{"compound": "Sr3AlP3", "space_group": "Cmce, orthorhombic", "system": "O_{P} center, site 8f at 0 0.21 0.4, in the growth that favours it most", "method": "r2SCAN+rVV10 with HSE06 band edges", "remark": "further charges may be stable", "formation energy at the VBM for charge state +1 [eV]": -0.24, "formation energy at the VBM for charge state -1 [eV]": 3.22}